Calculated properties

MACE-MPA-0 (machine-learned potential) predicts that TiCu3O4 [P2/m] (at 1.5 GPa) has a volume per atom of 11.9 Å³/atom.
r²SCAN predicts that SiO2 [C2221] ((001)-plane biaxial strain: -1%) has a distance from O to its farthest first-shell neighbor of 1.615 Å and an out-of-plane strain normal to (001) of 0.021 %.
PET-OMat-S (machine-learned potential) predicts that Co2Pt2SnSb [R3m] has a c44 of 9.03 GPa.
r²SCAN predicts that cubic LaH2 has a DOS within ~0.2 eV of E_F of 0.301 states/eV per atom and a mean magnitude of the group velocity on the Fermi surface of 5.376 10⁵ m/s.
r²SCAN gives PtAu4 [Immm] (remark: doubtful: it includes the strain energy of another functional's geometry) a heat of formation of 0.03 eV per atom.
r²SCAN predicts that rock-salt ScAs [Fm-3m] has an a of 5.481 Å, a mass per unit volume of 4.836 g/cm^3 and an average nearest-neighbour interatomic distance of 2.740 Å. In the lab, it shows a = 5.487 Å (NaCl type).
MACE-MPA-0 (machine-learned potential) gives AuPO2 [R-3m] a c44 of 20.90 GPa, a Poisson's ratio (Hill) of 0.376, a longitudinal wave velocity of the polycrystalline aggregate of 4.007 km/s, a shear sound speed (polycrystalline) of 1.789 km/s and a Debye temperature Θ_D from the average sound velocity of 252.9 K.
RPBE gives HfVO4 [P-4m2] (cell parameters taken from HfSnO4) a net magnetization of 0.17 Bohr magnetons per atom.
SevenNet-0 (machine-learned potential) gives SnSi2O6 [C2/c] ((100)-plane biaxial strain: -0.5%) a volume per atom of 12.5 Å³/atom.
PBE0@PBE gives Ag4ClI3 [P3m1] a theoretical min. direct gap of 2.829 eV.
GGA-PBE gives In2GaSb3 [Imm2] a volume per atom of 34.6 Å³/atom.
GGA-PBEsol predicts that Al3PAs2 [Cmc21] (+3% strain along the [010] axis, no transverse cell relaxation) has a lowest optical phonon frequency at Γ (imaginary shown as negative) of 75.79 cm⁻¹, a relative permittivity ε_r (electronic contribution, averaged over directions) of 9.281 and an orientationally averaged refractive index in the long-wavelength limit of 3.046.